Simulation summary

At the r2SCAN+rVV10 level, a substrate-free Hf$_{0.5}$Zr$_{0.5}$O$_2$ film with a thickness of 4 cation layers, cut parallel to the (001) plane of the polar Pca21 crystal (polar axis c, Hf and Zr in alternate planes, with 2 H2O taken up on each face per 26 Å² cell) (remark: not checked against measurements; it may have no barrier to the lower form; sensitive to the arrangement of H; only metastable; the k-mesh can miss a band edge) shows an ionisation energy (polarization's positive face) of 4.57 eV, an ionisation energy (polarization's negative face) of 5.13 eV, an electron affinity (polarization's positive face) of 0.81 eV, an electron affinity (polarization's negative face) of 1.37 eV and a calculated band gap (counting any surface states) of 3.76 eV.